Calculations on the (100) surface of SrMg2Zn2 (I4/mmm) (13.3 Å film) with HSE06 yield a calculated band gap of 0.00 eV.
With r2SCAN, we obtain for a neutral Ni antisite on the Rh site (next to 2 Ni and 10 Rh) in Rh3Ni (Pmmm, #47) (32-atom cell) a density of states within about 0.4 eV of the Fermi level of 1.305 states/eV per atom, a spin polarisation near the Fermi level of -9.46 %, a net spin moment of the cell of 16.35 μB and a largest spin moment on one atom of 0.993 μB.
Calculations on Te substituting for Se (site 3 of 3) in Cu2CdGeSe4 (Pmn21) (1 in 16) with HSE06 yield a calculated gap between filled and empty levels of 0.959 eV.
With optB86b-vdW, we obtain for Ag3Pd3InSb (Imm2, #44) a density of states within about 0.4 eV of the Fermi level of 0.392 states/eV per atom.